Simulation summary

Formula & Symmetry & System & Theory & Remark & Fermi level above E_V at which the stable charge state changes between 0 and -1, for the lowest-energy defect orientation at +1% strain under uniaxial stress along [110] [eV] \\
\hline
cubic carbon & Fd-3m & substitutional cadmium impurity (CdC), lowest formation energy configuration for each q & hybrid DFT (HSE06) & it may have changed its form & 2.524 \\